Simulation summary

Task: estimate the DFT (PBE) result for orthorhombic BaSrTiSnO6 (Pmmm, no. 47) (external pressure of 5 GPa).
Answer: cell length a 4.032 Å, unit cell dimension b 5.671 Å, c 5.693 Å, crystallographic density D_x 6.218 g/cc, average distance from each atom to its closest neighbor 2.149 Å and shortest O–neighbor distance in the first coordination shell 1.956 Å

Task: estimate the DFT (PBEsol) result for hexagonal Sc12MnCoTe4 (P-62m, no. 189) ((0001)-plane biaxial strain: +0.75%).
Answer: cell length a 7.681 Å, c 7.445 Å, crystallographic density D_x 5.081 g/cc, average distance from each atom to its closest neighbor 2.807 Å, shortest Co–neighbor distance in the first coordination shell 2.581 Å and maximum first-shell bond length around cobalt 2.581 Å

Task: estimate the DFT (r2SCAN) result for orthorhombic Hf2TiCN2 (Imm2, no. 44) ((001)-plane biaxial strain: +2.25%).
Answer: cell length a 3.232 Å, unit cell dimension b 4.590 Å, c 9.368 Å, crystallographic density D_x 10.63 g/cc, average distance from each atom to its closest neighbor 2.225 Å and shortest N–neighbor distance in the first coordination shell 2.231 Å

Task: estimate the DFT (PBEsol) result for orthorhombic BaCo2CN (Fmmm, no. 69) ((001)-plane biaxial strain: +3%).
Answer: cell length a 8.800 Å, unit cell dimension b 8.852 Å, c 8.837 Å, crystallographic density D_x 5.426 g/cc, average distance from each atom to its closest neighbor 2.101 Å and shortest Ba–neighbor distance in the first coordination shell 3.212 Å